formula  symmetry  system  experiment  method  remark  result
YSc$_5$S$_6$  C2/m  -  -  DFT-HSE06  -  theoretical energy gap 0.00 eV
Fe$_2$Ge  -  (110) film, t ≈ 11 Å, outermost Fe atoms replaced with Mn  -  DFT-HSE06  -  theoretical energy gap 0.00 eV
PdPS  P2$_1$3  (0 0 1) surface, film thickness 5.8 Å  bulk PdPS (Pbcn): band gap = 1.4 eV (single crystal, 300 to 450 K, thermal gap, twice the activation energy, resistivity vs temperature)  DFT-HSE06  -  theoretical energy gap 0.00 eV
Mg$_2$Pd$_3$Zn  P4/mmm  (1 1 0) surface, film thickness 8.4 Å  -  DFT (LDA)  doubtful  density of states within about 0.2 eV of the Fermi energy 0.350 states/eV per atom
Au$_5$InSn$_6$  P$\bar{3}$m1  point defect $\mathrm{Sb_{Sn}}$ (site 3 of 3), sublattice concentration 1/18  -  DFT-PBEsol  -  density of states within about 0.4 eV of the Fermi energy 0.418 states/eV per atom
Au$_2$Sn  I4/mmm  (1 0 1) surface, film thickness 10.2 Å  -  DFT-PBEsol  -  density of states within about 0.2 eV of the Fermi energy 0.337 states/eV per atom
TaIrRhZn  I$\bar{4}$m2  -  -  DFT-r2SCAN  -  lattice parameter along the a axis 4.102 Å; unit-cell parameter c 6.973 Å
MgCdZn$_2$Se$_4$  Cm  (0 1 0) surface, film thickness 6.2 Å  -  DFT-PBEsol  -  E$_{surf}$ 0.43 J m-2
Ta$_7$Mo  P2/m  neutral point defect $\mathrm{Ta_{Mo}}$, 32 atoms/cell  -  DFT-r2SCAN  -  mean outward NN displacement Δr around the defect 0.046 Å; maximum host-atom displacement 0.064 Å
ZrPd$_2$Ag  P4/mmm  -  -  DFT-r2SCAN  -  lattice parameter along the a axis 3.446 Å; unit-cell parameter c 5.790 Å
PdCu$_3$Ga$_3$  P6$_3$/m  -  -  DFT-r2SCAN  -  formation enthalpy -0.22 eV atom⁻¹
V$_5$Cr  Cmmm  (1 0 0) surface, film thickness 10.4 Å  -  MS-PBEl  -  work function Φ 4.58 eV